Simulation summary

Task: estimate the hybrid DFT (HSE06) result for the Si_Al–N_i center in aluminium nitride (AlN) (charge -1, spin 1/2, about C1 symmetry, nucleus: N with 1 Si at 1.82 Å and 3 Al at 1.89 to 1.90 Å, 1.82 Å from the atom with the most spin, mean of 2 alike) (remark: this charge is never the stable one).
Answer: net p spin on the atom (in its PAW sphere) 0.038 electrons

Task: estimate the hybrid DFT (HSE06) result for Bi on Y's site in cubic Y2O3 in Ia-3 (charge -3, spin 1/2, on the Y site with 6 O at a mean 2.28 Å, about C1 symmetry, nucleus: O with 3 Y at 2.14 to 2.26 Å, 3.26 Å from the atom with the most spin) (remark: this charge is never the stable one).
Answer: net p spin on the atom (in its PAW sphere) 0.009 electrons

Q: What does hybrid DFT (HSE06) give for the Y_Hf–H_i center in zircon-type hafnium orthosilicate (charge -1, spin 1/2, about C1 symmetry, nucleus: O with 1 Si at 1.62 Å, 1 Hf at 2.14 Å and 1 Y at 2.25 Å, 1.99 Å from the atom with the most spin) (remark: this charge is never the stable one)?
A: The net p spin on the atom (in its PAW sphere) is 0.057 electrons.

Q: What does hybrid DFT (HSE06) give for an Ir_Zn center in zinc(II) oxide (ZnO) (charge 0, spin 3/2, about C3v symmetry, nucleus: O with 4 Zn at 1.97 to 1.98 Å, 3.31 Å from the atom with the most spin)?
A: The net p spin on the atom (in its PAW sphere) is 0.002 electrons.